Calculated properties

We ran DFT (r2SCAN) on MnTaTi in Imma, no. 74 and found that its states at Fermi level with spin-orbit coupling is 0.56 per eV per atom and its cohesive energy with spin-orbit coupling is 5.10 eV/atom.

When As4Ba4Ga in P4_2/nmc, no. 137 is calculated with r2SCAN+rVV10, the colour CIELAB (L*) is 60, the colour CIELAB (a*) is -2, the colour CIELAB (b*) is 1 and the colour CIELAB (C*) is 3.

We ran r2SCAN+U+rVV10 on Cd3Cl8Co in R-3m, no. 166 and found that its distance to the next valence band of its spin is 0.01 eV.

We ran DFT (r2SCAN) on Au3Ba2Mg in Fmmm, no. 69 and found that its colour CIELAB (L*) is 80, its colour CIELAB (a*) is -4, its colour CIELAB (b*) is 15 and its colour CIELAB (C*) is 15.

We ran r2SCAN shifted to the HSE06 gap on BeH6IrK in P312, no. 149 and found that its refractive index at long wavelengths is 1.94, its electronic permittivity is 3.78, its refractive index at 589 nm is 1.99, its birefringence at long wavelengths is 0.170, its birefringence at 589 nm is 0.196 and its Abbe number is 27.

We ran r2SCAN+U shifted to the HSE06 gap on FeMn2O6W in P1, no. 1 and found that its calculated onset above band gap is 0.09 eV, its onset of direct absorption at 10 per μm is 2.90 eV, its direct absorption at 589 nm is 0.00 per μm and its efficiency of an ideal solar cell 0.5 μm thick by direct absorption is 16.0 %.

When Hg2O5Re in P-1, no. 2 is calculated with hybrid DFT (HSE06), the calculated least direct gap is 2.60 eV, the calculated band gap with spin-orbit coupling is 2.40 eV and the calculated least direct gap with spin-orbit coupling is 2.61 eV.

When RbNaSr2Br6 in R3 is calculated with r2SCAN+rVV10, the electron mass (in the ab plane) is 0.37 m_e and the electron mass (along c) is 0.39 m_e.

When AgS2Sc in R3m, no. 160 is calculated with DFT (r2SCAN), the electron density of states mass is 3.9 m_e, the effective density of conduction states at 300 K is 1.9e+20 per cm³, the distance to the next conduction band is 1.36 eV, the hole mass is 0.89 m_e, the hole density of states mass is 4.1 m_e and the effective density of valence states at 300 K is 2.1e+20 per cm³.

We ran DFT (r2SCAN) on TmPtSb in F-43m and found that its volume is 23.0 Å³ per atom.

We ran r2SCAN+rVV10 on Br2Cl4K2Ru in Fmmm, no. 69 and found that its nearest neighbours (Ru–Cl) is 2.29 Å, its nearest neighbours (Ru–Br) is 2.50 Å and its nearest neighbours (K–Br) is 3.43 Å.

We ran r2SCAN+SOC on O9Pb3Ti2Zr in Cm, no. 8 and found that its valence spin splitting is 13 meV, its valence spin splitting coefficient α is 0.39 eV Å, its conduction spin splitting is 0.00 meV and its conduction spin splitting coefficient α is 0.06 eV Å.